Formula; System; Method; Remark; Result
TiN(111) capped by a complete O layer occupying the sites the next N layer would take, one O in three bearing H; band of the umbrella of CH3 bonded to Si (3 modes per cell) at the reacting site after the step O-H* + SiMe3(NMe2) → O-SiMe3* + HNMe2, 0.9 nm² per periodic cell; rev-vdW-DF2; "such values missed their lab check in r2SCAN+rVV10; an idealized termination; the product may have lower forms"; intensity-weighted band centre (harmonic) 1237 cm^-1
initially adsorbate-free β-Si3N4(0001) surface in a rearranged configuration, with N atoms replaced at an areal density of 1.3 nm⁻², each by 3 Br; reaction N(surface) + 3/2 Br2(g) → 3 Br(surface) + 1/2 N2(g), 1.50 nm² slab cell; r²SCAN+rVV10; "not checked against measurements; a rebuilt layer, which a real surface needn't reach; its edge-sharing tetrahedra may be unusually reactive"; ΔEr averaged over coverage from 0 to this value -7.75 eV